Computed values

Compound	Symmetry	Case	Method	Remark	VBM depth below vacuum [eV]
I$_6$Li$_2$Te	R-3	free-standing 2D crystal, 1 ML	HSE06+D3	-	6.9
O$_4$PbZr(1 1 0)	I4$_1$/a	d$_{slab}$ = 3.7 Å	r²SCAN+rVV10	-	6.9
KNa$_2$P(1 0 0)	Pmmn	d$_{slab}$ = 4.9 Å	LDA	-	2.8
CuMnSrTe$_3$(0 1 0)	P2$_1$/m	d$_{slab}$ = 4.1 Å	r²SCAN+rVV10	-	5.1
gamma-O$_2$Te(1 0 0)	P2$_1$2$_1$2$_1$	d$_{slab}$ = 4.3 Å	r²SCAN+D4	-	6.3
SiN2	Pa-3	(001) surface, 6.7 Å film	GGA-PBEsol	-	5.8
Al$_4$As$_3$GaN$_2$(11-20)	R3m	d$_{slab}$ = 7.3 Å	r²SCAN+rVV10+SOC	doubtful: the cells may differ in a second way, such as a distortion that only some of them made, so their differences needn't come from the stated change	5.3
InGa2Sb3	Cmc21	(110) surface, 8.6 Å film	r²SCAN	-	4.9
AsP5	-	sheet	GGA-PBEsol	doubtful	4.8
Mg4SeTe3	R3m	(11-20) surface, 8.9 Å film	HSE	-	6.4
ClOTl	-	free-standing 2D crystal	GGA-PBEsol	-	7.5
NaAgN2O4	Fdd2	(100) surface, 3.8 Å film	r²SCAN	-	5.9